compound & case & method & remark & defect segregation energy with respect to bulk Al$_{3}$Sc (negative = bound) [eV] \\
\hline
diffusion of the interstitial C along the coincidence interface of Al3Sc(111) with Ru(0001) & commensurate 3:13 supercell, rotated 16.1°, with Ru strained 2.7%/2.7% & DFT (PBEsol) & the same calculation in r2SCAN missed its lab check; an idealized interface & -0.65 \\
diffusion of the pair of substitutional S and a vacancy on Al sites along the coincidence interface of Al3Sc(111) with Ti(0001) & matched at 1:4 surface cells, rotated by 0°, Ti strained by -1.6% and -1.6% & DFT (PBEsol) & the same calculation in r2SCAN missed its lab check; an idealized interface & -0.84 \\